Task: estimate the DD-PBE0 on HSE06 geometries result for Al_Si-V_Si in c-silicon (charge -1, spin 1, about D3d symmetry, nucleus: Si with 4 Si at 2.36 to 2.39 Å, 4.0 Å from the atom with the most spin, mean of 6 alike) (remark: the ground state is unsure).
Answer: net unpaired spin inside the atomic Voronoi polyhedron 0.012 electrons